Formula & Space group & Case & experiment & Theory & Remark & Result \\
\hline
Sb$_{2}$Te$_{3}$ & - & $\mathrm{Bi_{Te}}$ (3-fold site) in a sheet, 1/21 substitution & - & PBE & doubtful & E$_{vac}$ − E$_{F}$ 4.98 eV \\
ZrTiSi2 & Pmc21 & (010) surface, 5.1 Å film & - & LDA & doubtful: it includes the strain energy of another functional's geometry & specific surface energy 2.72 J m⁻² \\
Ti$_{3}$HfC$_{2}$N$_{2}$ & Pm & $\mathrm{Nb_{Ti}}$ (site 3 of 3), 1/12 substitution & - & r2SCAN & - & ΔE$_{sub}$ 1.06 eV \\
Hf$_{8}$C$_{5}$ & R$\bar{3}$m & $\mathrm{N_{C}}$ (site 3 of 3), 1/10 substitution & - & PBEsol & - & ΔE$_{sub}$ -2.16 eV \\
LuRbO$_{2}$ & R$\bar{3}$m & neutral $\mathrm{V_{Lu}}$, 28-atom supercell, referenced to the pure elements & - & MACE-MPA-0 (machine-learned potential) & - & E$_{f}$ 12.81 eV \\
SiO$_{2}$ & P6$_{3}$22 & - & SiO2 (amorphous): electron mass = 0.5 m_e (film, tunnelling effective mass, thermally grown thin oxide, Fowler-Nordheim tunnelling) & PBE & - & electron band mass 0.56 m_e \\
full-Heusler Co$_{2}$FeGe & - & neutral $\mathrm{V_{Fe}}$, 32-atom supercell, referenced to the pure elements & - & PET-OMat-S (machine-learned potential) & - & E$_{f}$ 0.55 eV \\
LaYPd5Zn5 & P3m1 & - & - & PBE & - & electronic DOS in a window of about ±0.4 eV centered on the Fermi energy 0.417 states/eV per atom \\
MoWS$_{3}$Se & P3m1 & neutral $\mathrm{Li_{i}}$, 24-atom supercell, referenced to the pure elements & - & PBE+D3(BJ) & - & E$_{f}$ -0.70 eV \\
InGaPSb & R3m & (11-20) surface, 4.2 Å film & - & LDA & doubtful: it includes the strain energy of another functional's geometry & specific surface energy 0.58 J m⁻² \\
Sn8TeS3Se4 & - & sheet & - & PBE & - & IP 4.02 eV \\
W$_{3}$Te$_{2}$S$_{4}$ & - & atomically thin sheet & - & PBE & - & highest Gamma-point phonon wavenumber of the calculated cell 393.7 cm^-1 \\
Pb3ZrTi2O9 & Pmm2 & neutral Zr-on-Pb antisite (site 1 of 2), 30-atom cell & - & PBE & - & net spin magnetic moment per cell 0.034 μB; largest local magnetic moment (spin contribution) 0.350 μB \\
MnNa$_{4}$N$_{2}$S & P4/mmm & neutral $\mathrm{V_{Na}}$ (10-fold site), 32-atom supercell, referenced to the pure elements & - & MS2 & doubtful: it includes the strain energy of another functional's geometry & E$_{f}$ -1.02 eV \\
TaTiSi$_{4}$ & F222 & neutral $\mathrm{V_{Ti}}$, 48-atom supercell, referenced to the pure elements & - & PBEsol & - & E$_{f}$ 4.00 eV \\
NbTaAsP & Pc & (010) surface, thickness t = 9.6 Å & - & RPBE & doubtful: the gap is so narrow that the bands may be crossed or inverted & calculated minimum direct band gap 0.113 eV \\
InAgTe$_{2}$ & R3m & (11$\bar{2}$0) surface, thickness t = 7.0 Å & bulk InAgTe2 (I-42d): band gap = 0.95 eV (300 K, thermal gap) & PBE & - & calculated band gap 0.54 eV \\
orthorhombic PtSi & Pnma & (100) surface, 11.2 Å film & - & PET-OMat-S (machine-learned potential) & - & specific surface energy 1.31 J m⁻² \\
AlGaInAs$_{3}$ & P3m1 & - & - & PBE+D3(BJ) & - & calculated max. energy gap near E$_{F}$ 0.318 eV; calculated HOMO-LUMO gap 0.318 eV \\
SnBiSbTe4 & R3m & - & - & SevenNet-l3i5 (machine-learned potential) & doubtful: it includes the strain energy of another functional's geometry & formation enthalpy -0.21 eV atom⁻¹ \\
Pt3Al & P4/mbm & Pd substituting for Pt (site 1 of 3), 1 in 24 & - & PBEsol & - & electronic DOS in a window of about ±0.4 eV centered on the Fermi energy 0.534 states/eV per atom \\
HfSiO4 & P21/c & (001) surface, 5.0 Å film & - & PBE & - & specific surface energy 0.95 J m⁻² \\
Hf2Ni2Al & P4/mbm & - & - & r2SCAN & - & electronic DOS in a window of about ±0.4 eV centered on the Fermi energy 0.574 states/eV per atom \\
ferroelectric NaNO$_{2}$ & - & (010) surface, thickness t = 10.8 Å & - & PBEsol & - & specific surface energy 0.34 J m⁻² \\
Cs3ZnBr5 & I4/mcm & Ga substituting for Zn, 1 in 4 & - & r2SCAN & - & net spin magnetic moment per cell 1 μB; largest local magnetic moment (spin contribution) 0.291 μB \\
ordered Sc$_{0.6}$Al$_{0.4}$N & R$\bar{3}$m & $\mathrm{O_{N}}$ (next to 3 Al and 3 Sc), 20% O doping & - & LDA & doubtful & net spin magnetic moment per cell 0.003 μB; largest local magnetic moment (spin contribution) 0.001 μB \\
NbTa$_{2}$Hf$_{2}$C$_{5}$ & R$\bar{3}$m & - & - & r2SCAN & - & formation enthalpy -0.92 eV atom⁻¹ \\
CaTe & - & thin film exposing the (110) face, thickness ≈ 9 Å, Zn substituted for the outermost Ca & - & vdW-DF-cx & - & electron affinity (EA) 5.38 eV \\
ZnO & P4$_{2}$/mnm & (110) surface, thickness t = 9.8 Å & - & MACE-MPA-0 (machine-learned potential) & - & specific surface energy 0.88 J m⁻² \\
TiSnS4 & C2/m & sheet, 3 layers & - & optB86b-vdW & doubtful & E$_{vac}$ − E$_{F}$ 6.47 eV \\
ordered Al$_{0.5}$In$_{1.5}$O$_{3}$ & R3 & - & - & PBE & - & lattice constant a 5.392 Å; unit-cell parameter c 14.26 Å; mass per unit volume 6.485 g/cm^3; mean NN distance 2.017 Å; mean interatomic distance between indium and its 6 nearest neighbouring atoms 2.219 Å \\
Sn$_{2}$InAu & - & thin film exposing the (110) face, roughly 7 angstroms thick, using the ordered phase's crystallographic axes & - & PBEsol & - & E$_{vac}$ − E$_{F}$ 4.19 eV \\